DFT results

Crystal  Space group  Method  Result  measured
rock-salt strontium selenide  -  PBEsol  lattice constant a 6.202 Å  a = 6.232 Å (NaCl type)
IrO2 (iridium oxide)  P4_2/mnm  r²SCAN0  lattice constant a 4.469 Å; lattice constant c 3.140 Å  a = 4.49, c = 3.14 Å (rutile)